DFT results

formula	symmetry	theory	colour CIELAB (L*)	colour CIELAB (a*)	colour CIELAB (b*)	colour CIELAB (C*)
Ba<sub>2</sub>Au<sub>4</sub>ZnGe<sub>3</sub>	P-4m2	r2SCAN meta-GGA	79	-5	4	6